{"compound": "Fe₅Ir", "space_group": "Cmmm", "method": "r²SCAN", "formation energy from the elements [eV per atom]": -0.12}
{"compound": "ordered Ba₂SiSe₀.₅S₃.₅", "space_group": "P1", "method": "GGA-PBEsol", "formation energy from the elements [eV per atom]": -1.67}
{"compound": "Pd₃In₂S₂", "space_group": "R3̄m", "method": "MS-B86bl", "remark": "doubtful: it includes the strain energy of another functional's geometry", "formation energy from the elements [eV per atom]": -0.43}
{"compound": "LaCoH6", "space_group": "R-3m", "method": "DFT-LDA", "formation energy from the elements [eV per atom]": -0.59}